Calculated properties

crystal	space group	functional	result	measured
CsCr3F9	P6/mmm	r2SCAN+U	magnetization M 0.77 μB per atom	-
Ca2CeF8	C2/m, #12	r2SCAN	electron density-of-states effective mass 24 m0; effective conduction band density of states (300 K) 2.9e+21 per cm³; energy of the next conduction band above the lowest one 0.04 eV; valence-band hole effective mass 15 m0; density-of-states mass m_d* for holes 22 m0; VB effective density of states at room temperature 2.5e+21 per cm³	-
SrSiF	R-3m	r2SCAN	formation energy relative to the convex hull 42 meV per atom; cohesive energy E_c 4.74 eV/atom; density ρ 3.71 g/cc	-
Ba2RhPt3Sn4	P-4m2, #115	r2SCAN	density ρ 9.94 g/cc	-
Ba4GeBi4	P4_2/nmc, #137	r2SCAN+rVV10	EFG V_zz (Ba) -3.47 ×10²¹ V/m²; EFG asymmetry (Ba) 0.78; Ba NQCC (absolute value) 19.8 MHz; highest-frequency Ba NQR line 10.9 MHz; EFG V_zz (Ge) -0.27 ×10²¹ V/m²; EFG asymmetry (Ge) 0.00	-
TlCl (thallium(I) chloride)	Pm-3m, #221	r2SCAN+rVV10	formation energy relative to the convex hull 0.0 meV per atom; cohesive energy E_c 3.05 eV/atom; density ρ 7.30 g/cc; formation energy E_f calculated with spin–orbit coupling (SOC) -1.125 eV/atom	cohesive energy 2.6 eV per atom, density 7 g/cm³ (CsCl type (B2)), formation enthalpy -204.1 kJ/mol (298 K)
K3Th2NpN6	C2/m	r2SCAN	EFG V_zz (Th) 66.5 ×10²¹ V/m²; EFG asymmetry (Th) 0.02; Th NQCC (absolute value) 5001 MHz; highest-frequency Th NQR line 1500 MHz; EFG V_zz (Np) 66.9 ×10²¹ V/m²; EFG asymmetry (Np) 0.01	-
SrZnAl3	I4mm, #107	r2SCAN	K_0 62 GPa	-
CaBi2PtO6	R3, #146	r2SCAN	in-plane electron effective mass m*_ab 0.78 m0; electron effective mass along [001] 0.83 m0	-
Mn(SO2)2(AsF6)2	Fdd2, #43	r2SCAN+U	largest local spin moment inside an integration sphere 4.29 μ_B; splitting between spin-up and spin-down bands averaged over the top 1 eV of filled states 0.001 eV; splitting between spin-up and spin-down bands averaged over the bottom 1 eV of empty states 0.002 eV; energy difference E_non-AM − E_AM between the most stable non-altermagnetic and altermagnetic orders 0.3 meV per magnetic atom	-
Rb3Cu2MgCl9	P-3m1	r2SCAN	CBM effective mass 1.10 m0	-
LaCoS3	Pnma	r2SCAN + SOC	r²SCAN energy gap with spin-orbit interaction 0.35 eV	-
LaIr2Si2	P4/nmm	r2SCAN	bare Drude plasma energy 3.95 eV; minimum Drude plasma frequency over polarization directions 2.12 eV; lowest plasmon energy 16.49 eV; α_s (opaque sample) 46 %; visible transmittance T_vis at a film thickness of 10 nm 30 %; width of the hyperbolic region 0.00 eV	-
Na2AsBr5	C2, #5	r2SCAN+rVV10	volume 30.2 Å3/atom	-
Pa2Br8F	Immm	r2SCAN+rVV10	unsigned on-site spin magnetic moment (Pa, w/ SOC) 0.36 μ_B	-
SmFe2Ga8	Pbam	r2SCAN	Fe–Ga nearest-neighbor distance 2.33 Å; Ga–Ga nearest-neighbor distance 2.60 Å; Sm–Ga nearest-neighbor distance 3.07 Å	-
Zr5Bi4	I4/m	r2SCAN+rVV10	⟨q_Bader⟩(Zr) 1.00 e; ⟨q_Bader⟩(Bi) -1.26 e	-
CuRhIrS4	Imma, #74	r2SCAN	Cu–S nearest-neighbor distance 2.28 Å; Ir–S nearest-neighbor distance 2.36 Å; Rh–S nearest-neighbor distance 2.37 Å	-
Ca3CuNi2(PO4)4	C2/c, #15	r2SCAN+U	volume 12.2 Å3/atom	-
PtBi3	P2_1/m, #11	r2SCAN+rVV10	imaginary part of the dielectric constant due to interband transitions at 0.5 eV 65; imaginary part of the dielectric constant due to interband transitions at 0.75 eV 52; imaginary part of the dielectric constant due to interband transitions at 1 eV 43; imaginary part of the dielectric constant due to interband transitions at 1.25 eV 39; imaginary part of the dielectric constant due to interband transitions at 1.5 eV 34; imaginary part of the dielectric constant due to interband transitions at 2 eV 23	-
Pd2Pt4Cu	C2/m	r2SCAN	formation energy per atom -0.06 eV/atom	-
FePd6Ga	P4/mmm, #123	r2SCAN	J_s 0.48 T; P(E_F) -25 %	-
V12WSi3	Pmmm	r2SCAN	L* (CIELAB colour) 82; redness (a*) 1; b* 1; C* (CIELAB color) 2	-
MgNi5Al4	P4/mmm, #123	r2SCAN	dip position in the reflection spectrum 520 nm; reflectivity at the dip wavelength 39 %	-
Mg5Ga3	Fmmm, #69	r2SCAN	DOS at E_F 0.35 per eV per atom	-
Tl2Ni2US4	C2/m, #12	r2SCAN	P(E_F) -94 %	-
C14H22I2N2O4PtS2	P-1, #2	r2SCAN+rVV10	density ρ 2.50 g/cc	-
CePt2In2	P2_1/m, #11	r2SCAN	volume 21.1 Å3/atom	-
RbK5H6	C2/m, #12	r2SCAN shifted to the HSE06 gap	direct absorption edge (α = 1 μm⁻¹) 4.36 eV; calculated excess of the optical onset over the energy gap 0.00 eV; direct absorption edge (α = 10 μm⁻¹) 4.48 eV; optical absorption coefficient for vertical transitions at a wavelength of 589 nm 0.00 per μm; ideal solar cell efficiency for a 0.5 μm thick absorber with direct absorption only 0.0 %	-
BaCaMnS3	Pnma	r2SCAN	K_0 50 GPa	-
YGeSe	I4/mmm, #139	r2SCAN	EFG V_zz (Se) -3.77 ×10²¹ V/m²; EFG asymmetry (Se) 0.00	-
RbRa2Fe2F9	P1, #1	r2SCAN+U	unsigned on-site spin magnetic moment (Fe, w/ SOC) 3.40 μ_B	-